crystal; space group; case; theory; electronic density of states near the Fermi level (within about 0.4 eV) [states/eV per atom]
NbWTi₂O₈; Cm, no. 8; neutral v_{O} (site 8 of 8), 36-atom supercell; DFT-r2SCAN; 0.244